Computed values

CuFeTa2O7 in C2, cell parameters taken from CuFeV2O7 | DFT (PBEsol) | largest local spin magnetic moment μ_spin 3.534 μ_B
MgCoO2 in Cm, +0.5% (100) biaxial strain | DFT (PBE) | largest local spin magnetic moment μ_spin 2.367 μ_B | strain energy E_s 0.248 meV per atom | average in-plane stress (σ_xx + σ_yy)/2 (tensile > 0) 0.811 GPa
Sr2Ni3F10 in C2/m | DFT (r2SCAN) | largest local spin magnetic moment μ_spin 1.750 μ_B
LiMgCrF6 in P321 | DFT (r2SCAN) | largest local spin magnetic moment μ_spin 2.870 μ_B